[r2SCAN+rVV10] borophosphosilicate glass with three B and two P to 14 Si (modelled as Si28B6P4O75), one HF molecule, at one cell's bottleneck, in a ring of 5 Si, 1 B, 1 P and 7 O atoms, centred 2.23 Å from the nearest atom of the undisturbed glass, closest contact H to O 1.66 Å (remark: the glass is a bond-switching model; for the intact gas, which may also react with the glass): hop distance over the barrier = 3.9 Å, max. net displacement of a matrix atom in the diffusion jump = 0.3 Å, diffusion barrier of that individual hop from its less stable site, with coarser settings = 0.03 eV, activation energy for that single hop out of the deeper well (coarser computational settings) = 0.16 eV
[r2SCAN+rVV10] fluorosilicate glass (SiOF) with 7% F (modelled as Si36F8O68), one H2 molecule, at one cell's bottleneck, in a ring of 11 Si and 11 O atoms, centred 2.19 Å from the nearest atom of the undisturbed glass, closest contact H to O 2.29 Å (remark: the glass is a bond-switching model): hop distance over the barrier = 8.3 Å, max. net displacement of a matrix atom in the diffusion jump = 0.1 Å, diffusion barrier of that individual hop from its less stable site, with coarser settings = 0.32 eV, activation energy for that single hop out of the deeper well (coarser computational settings) = 0.33 eV
[r2SCAN+rVV10] a-C:H with 36 at.% H (modeled as C₉₆H₅₄), one H2 molecule, one amorphous cell, at the diffusion path's bottleneck, nearest atom 1.87 Å from its center in the gas-free matrix, minimum penetrant–matrix distance H–H 1.81 Å (remark: the glass is a bond-switching model): hop distance over the barrier = 4.4 Å, max. net displacement of a matrix atom in the diffusion jump = 0.2 Å, diffusion barrier of that individual hop from its less stable site, with coarser settings = 0.29 eV, activation energy for that single hop out of the deeper well (coarser computational settings) = 0.34 eV
[r2SCAN+rVV10] hydrogenated a-SiC containing 42 atom % H (Si₄₀C₄₄H₆₀ supercell), one CH4 molecule, one amorphous cell, at the diffusion path's bottleneck, nearest atom 1.1 Å from its center in the gas-free matrix, minimum penetrant–matrix distance H–H 1.73 Å (remark: the glass is a bond-switching model): hop distance over the barrier = 5.8 Å, max. net displacement of a matrix atom in the diffusion jump = 0.9 Å, diffusion barrier of that individual hop from its less stable site, with coarser settings = 2.31 eV, activation energy for that single hop out of the deeper well (coarser computational settings) = 2.36 eV
[r2SCAN+rVV10] amorphous sp²-bonded BN, one Xe atom, at one cell's bottleneck, in a ring of 7 B and 7 N atoms, centred 0.94 Å from the nearest atom of the undisturbed glass, closest contact Xe to N 2.58 Å (remark: the glass is a bond-switching model; bonds of the glass change): hop distance over the barrier = 7.0 Å, max. net displacement of a matrix atom in the diffusion jump = 0.3 Å, diffusion barrier of that individual hop from its less stable site, with coarser settings = 3.62 eV, activation energy for that single hop out of the deeper well (coarser computational settings) = 5.22 eV
[r2SCAN+rVV10] densified glassy SiO₂, one Cl2 molecule, at one supercell's bottleneck, ringed by 9 Si and 9 O atoms and centred 1.96 Å from the nearest atom of the empty host, with a closest Cl–O contact of 2.59 Å (remark: the glass is a bond-switching model; for the intact gas, which may also react with the glass): hop distance over the barrier = 4.1 Å, max. net displacement of a matrix atom in the diffusion jump = 0.7 Å, diffusion barrier of that individual hop from its less stable site, with coarser settings = 1.21 eV, activation energy for that single hop out of the deeper well (coarser computational settings) = 2.59 eV
[r2SCAN+rVV10] organosilicate glass (SiCOH) with 25% of its bridges as Si-CH₂-Si (Si₃₂C₁₆O₄₈H₃₂ model), one Kr atom, at the bottleneck window of one cell, a ring made up of 12 Si, 3 C and 9 O, centered 1.58 Å from the nearest atom of the guest-free glass, shortest contact r(Kr···H) = 2.45 Å (remark: the glass is a bond-switching model): hop distance over the barrier = 8.5 Å, max. net displacement of a matrix atom in the diffusion jump = 0.9 Å, diffusion barrier of that individual hop from its less stable site, with coarser settings = 0.61 eV, activation energy for that single hop out of the deeper well (coarser computational settings) = 0.79 eV
[r2SCAN+rVV10] Si₄₆N₃₂C₂₆H₂₈ model of a-SiCN:H at 21 at% H, one triplet O2 molecule, at the bottleneck window of one cell, a ring made up of 11 Si, 7 C and 4 N, centered 1.83 Å from the nearest atom of the guest-free glass, shortest contact r(O···H) = 1.95 Å (remark: the glass is a bond-switching model; the search can miss sites where the gas takes an electron or reacts; for the intact gas, which may also react with the glass): hop distance over the barrier = 5.5 Å, max. net displacement of a matrix atom in the diffusion jump = 0.1 Å, diffusion barrier of that individual hop from its less stable site, with coarser settings = 0.46 eV, activation energy for that single hop out of the deeper well (coarser computational settings) = 0.55 eV
[r2SCAN+rVV10] porous organosilica glass (SiCOH) with Me/Si = 2/3 (simulation cell: Si₂₇C₁₈O₄₅H₅₄), one Ar atom, at the bottleneck of one simulation cell, centered 2.94 Å from the nearest atom of the unperturbed glass, shortest guest–host contact Ar···H 2.98 Å (remark: the glass is a bond-switching model): hop distance over the barrier = 3.6 Å, max. net displacement of a matrix atom in the diffusion jump = 0.1 Å, diffusion barrier of that individual hop from its less stable site, with coarser settings = 0.01 eV, activation energy for that single hop out of the deeper well (coarser computational settings) = 0.07 eV
[r2SCAN+rVV10] a-AlN, one Kr atom, at the bottleneck of one cell, in a ring of 5 Al and 5 N atoms, centered 1.48 Å from the nearest atom of the unperturbed glass, shortest contact Kr–Al 2.50 Å (remark: a learned potential made the glass; bonds of the glass change; a lower path may be missing): hop distance over the barrier = 4.4 Å, max. net displacement of a matrix atom in the diffusion jump = 1.5 Å, diffusion barrier of that individual hop from its less stable site, with coarser settings = 2.08 eV, activation energy for that single hop out of the deeper well (coarser computational settings) = 3.24 eV
[r2SCAN+rVV10] amorphous SiO_x network with stoichiometry x = 1.75 (represented by Si₄₀O₇₀), one H2 molecule, at one supercell's bottleneck, ringed by 8 Si and 7 O atoms and centred 2.19 Å from the nearest atom of the empty host, with a closest H–O contact of 2.22 Å (remark: the glass is a bond-switching model): hop distance over the barrier = 6.7 Å, max. net displacement of a matrix atom in the diffusion jump = 0.1 Å, diffusion barrier of that individual hop from its less stable site, with coarser settings = 0.39 eV, activation energy for that single hop out of the deeper well (coarser computational settings) = 0.52 eV
[r2SCAN+rVV10] a-Al₂O₃, one He atom, at one supercell's bottleneck, ringed by 4 Al and 4 O atoms and centred 1.82 Å from the nearest atom of the empty host, with a closest He–O contact of 1.96 Å (remark: a learned potential made the glass): hop distance over the barrier = 3.8 Å, max. net displacement of a matrix atom in the diffusion jump = 0.2 Å, diffusion barrier of that individual hop from its less stable site, with coarser settings = 0.47 eV, activation energy for that single hop out of the deeper well (coarser computational settings) = 1.95 eV